Simulation summary

CoNi2Cu2Al5 in P4mm / PBEsol (remark: without LO-TO splitting) / highest-frequency Γ mode without LO–TO splitting: 394 cm⁻¹
AuSn2Te3 in Immm / r2SCAN / ΔEf: -0.15 eV/atom
elemental nitrogen in Cmcm, under an applied pressure of 3 GPa / r²SCAN+D3(BJ) / mean atomic volume: 14.8 A^3/atom
Fe5Ni6Si in C2/m / r²SCAN+rVV10 / magnetic moment per atom: 1.49 μB per atom
Co5PdPt2 in R3m, constrained to the Co5PdNi2 lattice / r2SCAN / mean distance to the closest neighbouring atom: 2.430 Å / ⟨dNN⟩ (Pt site, 12-fold coordination): 2.633 Å
LaLu2Co2B2O3 in I4/mmm / PET-MAD-S 1.6 (machine-learned potential) / lowest Γ-point phonon frequency excluding acoustic modes (imaginary reported as negative): -113.5 cm⁻¹
C18H12N4 in P-1, under an applied pressure of 0.5 GPa / r²SCAN+D3(BJ) / theoretical energy gap: 1.58 eV
TaTiNbW4Cr in R-3m, R-3m atomic arrangement with 100% mixed pairs / LDA / near-Fermi-level density of states (DOS, window half-width ≈ 0.4 eV): 0.866 states/eV per atom
IrCo2Ni8 in C2/m, -2% uniaxial strain along [010] / PBEsol / near-Fermi-level density of states (DOS, window half-width ≈ 0.4 eV): 1.363 states/eV per atom / spin polarization near the Fermi level: -43.43 % / maximum local spin moment: 1.733 μ_B / strain energy: 2.328 meV atom⁻¹ / stress along the uniaxial loading direction (positive for tension): -3.365 GPa
RbBe4As3 in P4/mmm, on the lattice of CsBe4As3 / HSE06 / theoretical energy gap: 1.11 eV
Lu3CAs in Cmcm / PET-OMat-S (machine-learned potential) / lowest Γ-point phonon frequency excluding acoustic modes (imaginary reported as negative): 58.62 cm⁻¹
Mg4CuPdGe2 in P-6m2, uniaxial strain ∥ [1-100]: +2% / HSE06 / near-Fermi-level density of states (DOS, window half-width ≈ 0.2 eV): 0.260 states/eV per atom
NbZr2Ru4Ge2Si2 in Immm / PET-OMAD-S (machine-learned potential) / Hill shear modulus: 81.18 GPa / isotropic Young's modulus in the Voigt–Reuss–Hill (VRH) scheme: 213.2 GPa / VRH Poisson's ratio: 0.313 / longitudinal wave velocity of the polycrystalline aggregate: 5.888 km/s / isotropic aggregate VS: 3.072 km/s / Debye temperature from elastic wave velocities: 410.8 K
Sc2Te2Se in Immm / MACE-MPA-0 (machine-learned potential) / mean atomic volume: 28.3 A^3/atom
Bi2YInO6 in Pc, biaxial ε∥ = +2.4%, (001) plane / r2SCAN / longest In bond length in the first coordination shell: 2.273 Å / strain along the (001) plane normal: -2.641 %
Pb2Cd2HgSe5 in Cm / PBEsol / hole conductivity effective mass (directional harmonic mean): 0.348 m₀
HfMo3Se2Te6 in P3m1 / r²SCAN+rVV10 / mean atomic volume: 25.6 A^3/atom
MnFe3PtNi in Pmm2, at 2.5 GPa / SOGGA (remark: doubtful) / magnetic moment per atom: 0.94 μB per atom
ScSnIO6 in P312 / PBEsol (remark: without LO-TO splitting) / highest-frequency Γ mode without LO–TO splitting: 628 cm⁻¹
LiNbS3 in R-3 / PBEsol / Debye temperature from elastic wave velocities: 330.7 K
Ta4WMo3 in Pmmm / r2SCAN / mean atomic volume: 16.7 A^3/atom
ScGaTa2O8 in Cm / r2SCAN / ΔEf: -3.07 eV/atom
TaNbSbO7F in Amm2 / rMS-RPBEl / mean atomic volume: 12.3 A^3/atom
YLuH2O2S2 in Pm, (001) in-plane biaxial strain of +2.4%, no out-of-plane cell relaxation / PBEsol / strong-absorption onset (α = 10 μm⁻¹): 3.525 eV / reflectivity at 589 nm: 18.36 % / RI at 589 nm: 2.500 / extinction coefficient at 589 nm: 0.000 / RI at 193 nm: 2.119 / extinction coefficient at 193 nm: 1.473